crystal	system	functional	remark	reaction enthalpy at 298 K [eV]
reaction Mo(PhMe)2(g) + 14 H2O2(g) → Mo(s) + 14 CO2(g) + 22 H2(g)	-	ωB97M(2) with measured sublimation enthalpies	the same calculation in ωB97M-V missed its lab check	-39.80
the reaction Ru(cymene)(chd)(g) + 16 (CH3)2NNH2(g) → Ru(s) + 16 CH3NCH2(g) + 16 HCN(g) + 27 H2(g)	chd: 1,3-cyclohexadiene, cymene: p-cymene	ωB97M-V with measured sublimation enthalpies	this method missed its lab check	22.98
the reaction RhCp(CO)2(g) + 5/4 O2(g) → Rh(s) + 3/4 CpH(g) + CO2(g) + 9/4 CO(g) + 1/4 H2O(g)	-	ωB97M(2) with measured sublimation enthalpies	the same calculation in ωB97M-V missed its lab check	-4.22
reaction Ir(EtCp)(cod)(g) + 15 HCOOH(g) → Ir(s) + 30 CO(g) + 51/2 H2(g)	cod: 1,5-cyclooctadiene	CCSD(T) with measured sublimation enthalpies	-	22.35